First-principles data

Al₅Co₂MnNiPt (Pm) | PET-OMat-S (machine-learned potential) | volume 12.5 Å³/atom
CN₂NbW₂ (P3m1) | PBEsol | volume 10.4 Å³/atom